Crystal	Space group	System	Functional	Remark	Result
the reaction HCOOH* → HCOO* + H* on Ir(111) precovered with 1.9 hfac per nm²	-	1.61 nm² cell, hfac: hexafluoroacetylacetonate	rev-vdW-DF2	this method missed its lab check on clean surfaces' barriers; the clean surface's cell may differ in width	change in transition-state energy from the clean surface, with both energies relative to the gas 0.08 eV
amorphous SiO$_2$ surface carrying 4.1 × 10¹⁴ OH/cm²	-	band of the rock of CH3 bonded to Si (the 2nd highest in wavenumber of 3 such; one mode per cell) at the reacting site after the step O-H* + SiMe3(NEt2) → O-SiMe2(NEt2)* + CH4, lateral cell size 1.5 nm²	PBEsol	not checked against measurements; one small patch, and a learned potential made the glass; the product may have lower forms	I$_{IR}$ per cell (E ⊥ surface) 11 km/mol
β-Ga$_2$O$_3$	C2/m	complex formed by a Mg-for-Ga substitution and a Fe-for-Ga substitution (Mg$_\text{Ga}$–Fe$_\text{Ga}$), charge -1, spin 5/2, on the Ga site with 6 O at a mean 2.00 Å and the Ga site with 6 O at a mean 2.00 Å, about C1 symmetry, nucleus: Ga with 4 O at 1.81 to 1.87 Å, 3.26 Å from the atom with the most spin	PBEsol on HSE06 geometries	the isotropic part lacks core polarization	⁶⁹Ga isotropic hyperfine coupling 15.9 MHz; ⁶⁹Ga anisotropic hyperfine parameter b (A∥ = a + 2b) 1.26 MHz
gaseous Sn(SMe)4	-	name: tetrakis(methanethiolato)tin	binary-encounter-Bethe (BEB) theory on G0W0 levels//ωB97X-D3(BJ)	not checked against measurements	σ$_{ion}$ (total, electron impact, 70 eV) 33.1 Å²; σ$_{ion}$ (total, electron impact, 100 eV) 31.0 Å²; σ$_{ion}$ (total, electron impact, 200 eV) 23.3 Å²; σ$_{ion}$ (total, electron impact, 500 eV) 13.1 Å²; σ$_{ion}$ (total, electron impact, 1000 eV) 7.78 Å²
fluorinated (101) surface of anatase TiO$_2$ carrying 5.2 terminal (singly bonded) and 5.2 bridging F per nm²	-	C atom (bonded to O and 2 C; one of 2 alike) of intact adsorbed acetylacetone (enol), surface concentration Γ = 0.86 nm⁻²	HSE06 ΔSCF on r2SCAN+rVV10 geometries	not checked against measurements; a bond of the surface opens	C 1s binding energy shift referenced to the C bonded to O and 2 C in gas-phase Hacac, C-O bond length 1.25 Å, C-C bond lengths 1.43 to 1.50 Å 1.41 eV
Ni$_3$Si	Pm$\bar{3}$m	Cr-for-Si substitution (Cr$_\text{Si}$), chemical potentials bounded by the elemental phases or spontaneous vacancy formation, competing compounds not considered	r2SCAN	not checked against measurements	defect formation energy of dissolved Cr, Ni-rich chemical potentials, bulk Cr reference 0.41 eV; defect formation energy of dissolved Cr, Si-rich chemical potentials, bulk Cr reference 2.15 eV
(0001)-oriented wurtzite-phase ZnO, surface-hydroxylated to 5.6 bridging OH groups/nm²	-	O atom (in C2H7InNO; bonded to H and In) of the adsorbed product of the step O-In(NMe2)2* + H2O → O-In(NMe2)(OH)* + HNMe2 (earlier: In(NMe2)3 monomer binds at O-H and loses NMe2 as HNMe2), surface concentration Γ = 0.92 nm⁻²	HSE06 ΔSCF on r2SCAN+rVV10 geometries	its lab check passed, but had no case like this; the slab has an unscreened polarization field; the slab's own field lowers the top's lines by roughly 0.2 eV against the substrate's; the product may have lower forms	binding energy E$_b$ of the oxygen 1s level with respect to the vacuum level of the surface without adsorbates (calibrated to one measured line) 534.08 eV; binding energy offset of the oxygen 1s photoemission peak from the substrate's own peak 0.97 eV
Os	P6$_3$/mmc	Hf diffusion by exchange with a vacancy, on the Os sublattice, in a pair with one Os vacancy	r2SCAN	-	net Bader charge of the Hf atom in the transition state 1.70 e; μ(Hf) at the transition state 0 μ_B; relaxation volume at the saddle point 4.5 Å³; minimum Hf-Os distance at the transition state 2.69 angstrom
product complex of the gas-phase ligand exchange Ta(N(CH3)2)5 + Al(CH3)3 → Ta(N(CH3)2)4(CH3) + Al(N(CH3)2)(CH3)2	-	2S+1 = 1	ωB97X-D3(BJ)	-	Al-N bond distance (bond that forms during the reaction) 1.93 angstrom; Mayer bond index of the Al-N bond that the reaction creates 0.66
bare GaN(10-10)	-	O atom (bonded to N, and to Ga of the surface) of intact adsorbed N2O, coverage 1.01 per nm²	r2SCAN ΔSCF on r2SCAN+rVV10 geometries	not checked against measurements	chemical shift ΔE$_b$ of the oxygen 1s binding energy relative to oxygen bonded to nitrogen in N$_2$O vapour -5.41 eV; initial-state component of the O 1s binding energy shift with respect to O bound to N in gaseous N$_2$O -2.18 eV; final-state contribution to the O 1s core-level shift relative to O bonded to N in gas-phase N$_2$O -3.23 eV
monoclinic ZrO$_2$	P2$_1$/c	Nb-for-Zr substitution (Nb$_\text{Zr}$), charge 0, spin 1/2, about C1 symmetry, nucleus: O with 1 Nb at 2.00 Å and 2 Zr at 2.10 to 2.15 Å, 2.0 Å from the atom with the most spin	HSE06	-	¹⁷O A$_{iso}$ 4.16 MHz; ¹⁷O dipolar hyperfine coupling T (A∥ = a$_{iso}$ + 2T) -3.66 MHz; N↑ − N↓ in the atom's Voronoi cell 0.026 electrons; s-projected spin magnetization within the atom's PAW sphere -0.001 electrons
GeO$_2$ in the amorphous state	-	reaction Ge-O + CH3OH → Ge-OCH3 + H-O of one molecule with one Ge-O bond, local geometry of one site selected for a low transition state: Ge–O 1.77 Å, Ge–O–Ge 124°, 4 O nearest neighbours at the attacked Ge, 2 Ge at the leaving O	PBE0-D3(BJ) on r2SCAN+rVV10 geometries	the same calculation in r2SCAN+rVV10 missed its lab check on reaction energies; a learned potential made the glass	ΔE$_r$ with respect to the isolated gas molecule and the empty glass host (exothermic if < 0) -0.54 eV
gas-phase dissociation Pd(NH2)(acac)⁻ → Pd(NH2) + acac⁻	-	acac: acetylacetonato	ωB97M-V//ωB97X-D3(BJ)	not checked against measurements	dissociation energy D_0 1.67 eV
incoming Al atom adsorbed on Rh(211) with 5.6 Al per nm² already on the surface	-	simulation cell of 1.78 nm² in the surface plane	optB88-vdW//rev-vdW-DF2	the same calculation in rev-vdW-DF2 missed its lab check on clean surfaces	formation energy with respect to Al(s) -1.42 eV
perovskite KTaO3 with 4 Nb for Ta in 8 formula units	-	one quasi-random cell, stress-free, space group Cc	r2SCAN+rVV10	not checked against measurements	CN_eff(Ta) 5.9; Δr$_{max}$(Ta) from the ideal site 0.09 angstrom; average Nb bond length 1.977 angstrom; shortest Nb bond length 1.893 angstrom; CN_eff(Nb) 5.6; Δr$_{max}$(Nb) from the ideal site 0.14 angstrom
Ru-site P at the coincidence interface of RuAl(110) on O-terminated α-quartz SiO$_2$(0001)	-	Ru replaced by a solute atom 2.4 Å from the interface, coverage one solute per 1.26 nm², 10 and 6 surface cells matched, relative rotation 0°, SiO$_2$ strained 1.1% and -1%	r2SCAN	not checked against measurements; an idealized interface, with no sites tried inside the SiO2; the partner has distorted; may not be fully relaxed; the host has moments that may be an artifact; the interface was relaxed in a higher electronic state	energy change on moving the solute from a substitutional site in bulk RuAl to the segregation site -3.39 eV
reaction Ru(C2H5)Cp(CO)2* → Ru(C2H5)(CO)2* + (Cp)* on Ru(10-15) precovered with 8.9 NH per nm²	-	simulation cell of 1.69 nm² in the surface plane	harmonic transition-state theory on r2SCAN+rVV10//rev-vdW-DF2	the same calculation in rev-vdW-DF2 missed its lab check on clean surfaces' barriers; the barrier may be too high, as the path starts above the reactants' lowest state; only an estimate, as no saddle converged; may be too fast, as any rise to the separated fragments isn't counted	log10 of the rate constant of the forward reaction in s⁻¹ at 200 °C -14.1; log10 of the rate constant of the forward reaction in s⁻¹ at 300 °C -8.9; log10 of the rate constant of the forward reaction in s⁻¹ at 400 °C -5.2; log10(s$_r$) at 300 °C, with s$_r$ the reactive sticking coefficient without blocking by the layer -11.1
In$_2$O$_3$ in the amorphous state	-	In atom (bonded to 5 O at 2.10 to 2.22 Å), defect-free, melt-quenched sample 7	r2SCAN	such values missed their lab check, which had only other elements; a learned potential made the glass	C_Q(¹¹⁵In) -155 MHz; η (EFG) 0.48
clean (10$\bar{1}$0)-oriented AlN surface	-	reaction SiH4(g) → SiH3* + H* (dissociative adsorption; SiH3 goes to the Al atom and H to the N atom) at two top atoms that face each other across a trough (bare Al and bare N), 1.23 nm² slab cell	RPBE//r2SCAN+rVV10	r2SCAN+rVV10 missed its lab check on barriers	activation energy from the adsorbed state 0.54 eV; transition-state energy relative to the separated reactants 0.51 eV; reverse barrier height E$_b$,rev 1.55 eV
β-Si$_3$N$_4$(0001) surface with 6.0 OH/nm² and 6.0 NH/nm²	-	reaction O-H* + InMe3 → O-InMe2* + CH4 (first ligand exchange), periodic cell with a 1.50 nm² cross section	r2SCAN+rVV10	one edge is a state of the slab's back	highest occupied level of the slab relative to the vacuum level before the reaction -6.62 eV; vacuum-aligned lowest empty level of the slab before the surface reaction -1.99 eV; vacuum-aligned highest occupied eigenvalue of the slab in the final state without any gas-phase product -5.75 eV
third first-order saddle point for OH⁻-induced rupture of the Si-Si bond in a SiH$_2$(SiH$_3$)-SiH$_3$ cluster representing silicon, in aqueous solution	-	6 further explicit waters, etchant at 1 mol/L, associative path; at this point: H transfer	ωB97M-V/SMD//B3LYP-D4	-	IAO atomic charge at the Si centre 0.84 e; IAO partial charge of the leaving silicon atom -0.03 e
F-bearing amorphous Al$_2$O$_3$, rearranged	-	one impact of a neutral 15 eV Ar atom, projectile launched perpendicular to the surface, aimed to miss fluorine at height 0.7 Å by 1.32 Å and aluminum at depth 0.5 Å by 1.45 Å, 0 K substrate, negative depths lie above the highest host atom	r2SCAN molecular dynamics	one trajectory, not a mean; a learned potential made the glass	potential energy change at 47 fs 5.46 eV; potential energy change at 59.9 fs 8.00 eV; potential energy change at 100.2 fs 7.86 eV; potential energy change at 136.2 fs 5.70 eV; potential energy change at 154.2 fs 6.15 eV; potential energy change at 190.2 fs 5.00 eV
V_N–F pair near the Si$_3$N$_4$/GaN heterointerface on the polar faces	-	d = 6.0 Å into GaN, interface 2: N-polar GaN(000$\bar{1}$)/Si$_3$N$_4$	HISS	one site in one model; not checked against measurements	final-minus-initial energy of the passivation reaction, exchanging atoms with molecular F$_2$, at E$_F$ = E$_v$ + E$_g$/2 of GaN -4.51 eV; energy of passivation by HF with release of 1/2 H$_2$ (exothermic if negative), Fermi level at mid-gap of GaN -1.47 eV
gaseous SiMe(OH)3	-	name: trihydroxy(methyl)silane	binary-encounter-Bethe (BEB) theory on G0W0 levels//ωB97X-D3(BJ)	this method missed its lab check	maximum of the total ionization cross section σ$_{ion}$(E) for electron collisions 11.7 Å²